At the PET-OMat-S (machine-learned potential) level, Fe3PtNi3 (space group I4mm) (remark: doubtful: it relaxed to a cell whose proportions differ from the given one's by over 8%) shows a bulk elastic modulus of 178 GPa.